Simulation summary

| formula | symmetry | theory | bulk modulus [GPa] |
|---|---|---|---|
| CaBaOSe | P6_3mc, hexagonal | DFT-PBEsol | 48 |